First-principles data

## pyrite-type SiN2
r2SCAN results
remark: without LO-TO splitting
top optical phonon: 1019 cm-1

## Al2Tl2SSe3 (P3m1), -3% biaxial strain in the (0001) plane
optPBE-vdW results
lowest optical phonon at the zone centre (negative if imaginary): 29.33 cm⁻¹

## hexagonal Y3NiGa3Si2 (yttrium nickel gallium silicide) (P-62m)
PBEsol+DMFT results
largest lasting moment of a d shell in the paramagnet: 0.094 μB
largest instantaneous moment of a d shell: 1.018 μB
mass enhancement of the quasiparticles: 1.088

## cubic NbPtAl intermetallic (F-43m)
r2SCAN results
remark: without LO-TO splitting
top optical phonon: 285 cm-1

## cubic ReFe2In intermetallic (Fm-3m), in the MnFe2In lattice
PBEsol results
remark: without LO-TO splitting
top optical phonon: 253 cm-1

## trigonal CdZnSeTe (P3m1)
PET-OMat-S (machine-learned potential) results
energy of formation: -0.5 eV/atom

## SiSe2 (Pa-3)
LDA results
density of states within about 0.4 eV of the Fermi level: 0.433 states/eV per atom

## tetragonal BeSe (beryllium selenide) (P4_2/mnm), +2% strain applied along the [001] axis
PET-MAD-S 1.6 (machine-learned potential) results
energy relative to the unstrained cell: 3.077 meV/atom
uniaxial stress, positive in tension: 2.649 GPa